First-principles data

At the r²SCAN level, Ir₂CoVTaMgSb₃ (Cm, #8) shows a bulk modulus of 158 GPa.